Simulation summary

H/Ru(0001) (1 ML, fcc hollow), surface Ru atom (bonded to 2 H and 9 Ru, and to C of the adsorbate; 0.1 Å above the adsorbate-free surface's top heavy atom; one of 2 alike) beside reacted CF (turned into CHF (with H from the slab, on Ru)), θ = 0.99 nm⁻²
functional: RPBE ΔSCF on r2SCAN+rVV10 geometries
remark: its lab check passed, but had no case like this; other products may be lower
Ru 3d5/2 binding energy (referenced to the Fermi level, calibrated to one measured line): 279.88 eV
Ru 3d5/2 relative binding energy (substrate line set to zero): -0.11 eV